First-principles data

[HSE06] near-interface O vacancy in SiO₂/4H-SiC(112̄0), 0.6 Å into the amorphous SiO2 from interface 2, at a site bonded to 1 C + 1 Si (remark: one site in one model; this method missed its lab check): defect effective U parameter centered on charge state +1 = 1.41 eV
[HSE06 (relaxed in HSE06)] molecular O₂ at an interstitial site in a-InGaZnO₄, at a site beside a void where it rests at charge 0 as a triplet O2 molecule, with O bonded to In at 2.63 Å, and O bonded to no metal (remark: a learned potential made the glass; not checked against measurements, and a related check on crystals missed; one site in one model): effective U parameter (correlation energy) = -0.29 eV